Simulation summary

Q: What does vdW-DF-cx give for V_Cu× in tetragonal BaCuPS4 [I-4, tetragonal] (28-atom supercell, referenced to the pure elements) (remark: doubtful: it includes the strain energy of another functional's geometry)?
A: The defect formation enthalpy ΔHf is 0.14 eV.